Calculations on ZnSiN2 (I-42d) with WC yield a hole mass (harmonic mean over directions) of 1.146 m_e.